Calculated properties

According to DFT (r2SCAN), Co24Pt5 (I-43m) has a density of 11.76 g/cc, an energy relative to competing phases of 43 meV/atom, a cohesive energy (E_coh) of 4.93 eV/atom and a density of states at the Fermi level of 0.87 per eV per atom.